First-principles data

rev-vdW-DF2 run on Rh(cyclo-CCHCHCHCH)(CO)₂(ads) on Rh(100) (remark: an adsorbate's ring lies on the surface, and has nearly left its metal) finished: shortest bond from adsorbate Rh to surface Rh = 2.56 angstrom, minimum bond length from adsorbed-species carbon to surface rhodium = 1.98 angstrom, d_max(Rh-C) within the adsorbate = 2.09 angstrom, longest C-C bond length in the adsorbate = 1.49 angstrom, internal C-O bond length of the adsorbate = 1.18 angstrom